| Compound | Symmetry | Theory | Remark | Electron effective mass [m_e] |
|---|---|---|---|---|
| HfAgYS4 | Imma | DFT-r2SCAN | - | 0.37 |
| CsClF | I4/mmm | DFT (LDA) | - | 1.98 |
| Sr2H3F | Pn-3m | DFT-PBEsol | - | 0.51 |
| Mg6NPSb2 | Fm-3m | DFT-r2SCAN | - | 0.20 |
| IrNaTl2F6 | Fm-3m | DFT-r2SCAN | - | 0.58 |
| BaO4I2 | Ccce | DFT-r2SCAN | doubtful | 1.40 |
| HfScLaBaO6 | R3 | DFT-PBEsol | - | 0.62 |
| GaAlZn3CdNa2Te8 | P1 | DFT-PBEsol | - | 0.13 |
| Cd3Ca2Se4Te | Cm | MN15-L | - | 0.34 |
| Mg5Se2Te3 | I-4m2 | vdW-DF-C09 | - | 0.18 |
| Nb3KCs2O9 | P3m1 | DFT (LDA) | - | 1.70 |
| ZnBe2MgSe3S | Cm | r2SCAN+D3(BJ)-ATM | - | 0.36 |
| LaAcCs2Se4 | P2/m | SCAN+rVV10 | doubtful | 0.53 |
| PbCa2S3 | P-3m1 | DFT-r2SCAN | - | 0.36 |
| LaTeF | P-6m2 | MN12-L | - | 0.28 |
| HgMgS2 | Pmc2_1 | AK13 | - | 0.39 |